{"compound": "vacancy-ordered double perovskite potassium hexabromoosmate", "system": "neutral Br vacancy (VBr), cell size N_atoms = 36", "method": "r2SCAN", "average displacement of first-nearest-neighbor atoms away from the defect site [Å]": 0.233, "maximum atomic displacement in the host lattice [Å]": 0.233}
{"compound": "Cd4ZnS4Te", "space_group": "Cm", "system": "neutral Cd vacancy (site 1 of 4), 30-atom cell", "method": "r2SCAN", "average displacement of first-nearest-neighbor atoms away from the defect site [Å]": -0.171, "maximum atomic displacement in the host lattice [Å]": 0.323}
{"compound": "Co4NiVS8", "space_group": "R3m", "system": "neutral Ni antisite on the S site (Ni_{S}) (next to 4 Co), cell size N_atoms = 28", "method": "PBEsol", "average displacement of first-nearest-neighbor atoms away from the defect site [Å]": 0.060, "maximum atomic displacement in the host lattice [Å]": 0.075}
{"compound": "Cs2RuCl5Br", "space_group": "I4mm", "system": "neutral Br vacancy (VBr), cell size N_atoms = 36", "method": "r2SCAN", "average displacement of first-nearest-neighbor atoms away from the defect site [Å]": 0.335, "maximum atomic displacement in the host lattice [Å]": 0.335}
{"compound": "Hf3Zr2C2N3", "space_group": "Cm", "system": "neutral N antisite on the C site (NC) (next to 6 Hf), cell size N_atoms = 30", "method": "r2SCAN", "average displacement of first-nearest-neighbor atoms away from the defect site [Å]": 0.023, "maximum atomic displacement in the host lattice [Å]": 0.026}
{"compound": "Co2HfCSi", "space_group": "Cmcm", "system": "neutral C vacancy (VC), cell size N_atoms = 30", "method": "r2SCAN", "average displacement of first-nearest-neighbor atoms away from the defect site [Å]": -0.361, "maximum atomic displacement in the host lattice [Å]": 0.362}
{"compound": "ordered GaP0.375As0.625", "space_group": "Cm", "system": "neutral Ga vacancy (VGa) (site 6 of 8), cell size N_atoms = 32", "method": "r2SCAN", "average displacement of first-nearest-neighbor atoms away from the defect site [Å]": -0.179, "maximum atomic displacement in the host lattice [Å]": 0.201}
{"compound": "CoPTe", "space_group": "Pmn2_1", "system": "neutral P vacancy (VP), cell size N_atoms = 24", "method": "r2SCAN", "average displacement of first-nearest-neighbor atoms away from the defect site [Å]": 0.035, "maximum atomic displacement in the host lattice [Å]": 0.321}